Computed values

- dicobalt silicide (Co2Si) in Pnma, #62: DFT-r2SCAN DOS near EF (about ±0.4 eV) 0.637 states/eV per atom, spin polarization near the Fermi level -35.69 %, largest atomic spin magnetic moment 1.102 μ_B
- NbSSe, Bi substituting for Nb in a sheet, 14.3% Bi: DFT-PBEsol DOS near EF (about ±0.4 eV) 0.470 states/eV per atom
- hexagonal vanadium disilicide: DFT-PBEsol DOS near EF (about ±0.4 eV) 0.468 states/eV per atom
- TiSnSe4 in P2/m, #10, bismuth replacing selenium (next to 1 Sn and 2 Ti), 1 in 16: PBE+D3(BJ) DOS near EF (about ±0.4 eV) 0.305 states/eV per atom